Simulation summary

Within DFT-r2SCAN, SnZr₂Mg (space group P4/mmm, tetragonal) is found to have a heat of formation of -0.3 eV/atom.
ZrAg₂RbKTe₄ (space group P2, monoclinic) was studied in AM05 (remark: doubtful: it includes the strain energy of another functional's geometry), where its heat of formation equals -0.7 eV/atom.
Within AM05, MoHfSi (space group P-62m, hexagonal) is found to have a heat of formation of -0.7 eV/atom.
Ti₂NbZrSi₄ (space group Pm, monoclinic) was studied in DFT-r2SCAN, where its heat of formation equals -0.8 eV/atom.
Within DFT-r2SCAN, CdBaO₂ (space group P3₁21, trigonal) is found to have a heat of formation of -2.0 eV/atom.
Mg₂Cd₂STe₃ (space group P3m1, trigonal) was studied in DFT-HSE06, where its heat of formation equals -0.9 eV/atom.
Within mBEEF, TiZrSi (space group I4/mmm, tetragonal) is found to have a heat of formation of -0.7 eV/atom.
OsYGe₃ (space group I4mm, tetragonal) was studied in MS2, where its heat of formation equals -0.5 eV/atom.
Within DFT-HSE06, AuAgTa₁₀ (space group C2/m, monoclinic) is found to have a heat of formation of 0.1 eV/atom.
Ba₂SiSe₅ (space group Cm, monoclinic) was studied in SevenNet-l3i5 (machine-learned potential), where its heat of formation equals -1.2 eV/atom.
Within DFT-HSE06, TaRb₂Cl₃F (space group Immm, orthorhombic) is found to have a heat of formation of -1.5 eV/atom.
Al₂ScYN₄ (space group R3m, rhombohedral) was studied in DFT-PBEsol, where its heat of formation equals -1.5 eV/atom.
Within DFT-HSE06, InZnSc₂ (space group Fm-3m, cubic) is found to have a heat of formation of -0.5 eV/atom.
MgBaTe₂ (space group R-3m, rhombohedral) was studied in DFT-r2SCAN, where its heat of formation equals -1.5 eV/atom.
Within PET-OMAD-S (machine-learned potential), In₃Na₃Se₂S₄ (space group C2/m, monoclinic) is found to have a heat of formation of -0.9 eV/atom.
Within vdW-DF-C09, TaGeSi (space group Fdd2, orthorhombic) (remark: doubtful: it includes the strain energy of another functional's geometry) is found to have a heat of formation of -0.3 eV/atom.
RbCl2F (space group P4/mmm) was studied in LAK, where its heat of formation equals -1.6 eV/atom.
Within DFT-HSE06, PdV₅ (space group Cmmm, orthorhombic) is found to have a heat of formation of -0.1 eV/atom.
Ge₂AlGa₃O₈ (space group P1, triclinic) was studied in DFT-PBEsol, where its heat of formation equals -1.8 eV/atom.
Within rSCAN, Al4P2AsSb (space group Pmm2) (remark: doubtful: it includes the strain energy of another functional's geometry) is found to have a heat of formation of -0.6 eV/atom.
Within DFT-r2SCAN, ScAsTe (space group P4/nmm, tetragonal) is found to have a heat of formation of -1.1 eV/atom.
NaAuSrSe2 (space group P2/c) was studied in OFR2, where its heat of formation equals -1.2 eV/atom.
Pd₈Nb₃Ti (space group Immm, orthorhombic) was studied in r2SCAN+SOC (remark: doubtful: it includes the strain energy of another functional's geometry), where its heat of formation equals -0.5 eV/atom.
Al₄Ga₂N₅P (space group P3m1, trigonal) was studied in PET-OMat-S (machine-learned potential), where its heat of formation equals -0.9 eV/atom.
Within r2SCAN+D3(BJ)-ATM, Hg₂GeTe₄ (space group I-42m, tetragonal) is found to have a heat of formation of -0.1 eV/atom.
RuRb₂O₂Cl₄ (space group I4/mmm, tetragonal) was studied in DFT-r2SCAN, where its heat of formation equals -1.4 eV/atom.
Within vdW-DF2, Zr₂Si₃ (space group Fdd2, orthorhombic) (remark: doubtful: it includes the strain energy of another functional's geometry) is found to have a heat of formation of -0.2 eV/atom.
Within PET-OMat-S (machine-learned potential), Ba2Co2RhAuB4 (space group C222) is found to have a heat of formation of -0.1 eV/atom.
SnMgO₃ (space group Pnma, orthorhombic) was studied in DFT-PBEsol, where its heat of formation equals -2.1 eV/atom.
Within r2SCAN+rVV10+SOC, SnCa₂Ba₃S₆ (space group C2, monoclinic) is found to have a heat of formation of -2.1 eV/atom.
Within DFT-HSE06, Ca2NiSbO6 (space group Fm-3m) is found to have a heat of formation of -1.8 eV/atom.
Within SevenNet-l3i5 (machine-learned potential), T-NbYO₄ is found to have a heat of formation of -3.1 eV/atom.